r2SCAN gives an ordered Ge0.1875Si0.8125(12-1) slab in No. 1 (terminated by GeSi7 over Ge2Si6, from the bulk band edges) an ionization potential of 5.06 eV.
HSE06 predicts that a PtAu(SO4)2(10-1) slab in No. 12 (terminated by O over 3 O, from the bulk band edges) has an ionization potential of 7.86 eV.
r2SCAN+rVV10 gives a Ba3BAsS7(010) slab in No. 62 (terminated by a half-occupied layer of S over a half-occupied layer of S and Ba3BAsS3, from the bulk band edges) an ionization potential of 5.94 eV.
HSE06 predicts that a Cu(OTf)2(001) slab in No. 2 (terminated by 2 F over F, from the bulk band edges) has an ionization potential of 8.57 eV.
HSE06 predicts that a Sr5As3H(10-10) slab in No. 193 (terminated by As over Sr, from the bulk band edges) has an ionization potential of 4.02 eV.
HSE06 predicts that a MgSiAsP(001) slab in No. 9 (terminated by a half-occupied layer of MgSi over AsP, from the bulk band edges) has an ionization potential of 5.09 eV.
HSE06 predicts that a Sr3Se2S(001) slab in No. 71 (terminated by a half-occupied layer of SrS over Sr, from the bulk band edges) has an ionization potential of 4.86 eV.
r2SCAN gives a LiCaSb(210) slab in No. 62 (terminated by Sb over Ca, from the bulk band edges) an ionization potential of 4.01 eV.
r2SCAN gives the (001) surface of FeMo2S4 in C2/c (ending in half a plane of Fe over S, from the bulk band edges) an ionization potential of 3.82 eV.
r2SCAN gives the (001) surface of SrCu2(BO3)2 in I-42m (ending in half a plane of Sr over CuO, from the bulk band edges) an ionization potential of 3.20 eV.
r2SCAN+rVV10 predicts that a Ba3ZrS5(112) slab in No. 140 (terminated by a half-occupied layer of Ba4S2 over 2 S, from the bulk band edges) has an ionization potential of 3.60 eV.
HSE06 predicts that a SiAsTe3(0001) slab in No. 148 (terminated by 3 Te over Si, from the bulk band edges) has an ionization potential of 4.95 eV.